According to r²SCAN, HgSnS<sub>3</sub> (space group P2<sub>1</sub>/m) has an energy of formation of -0.35 eV/atom.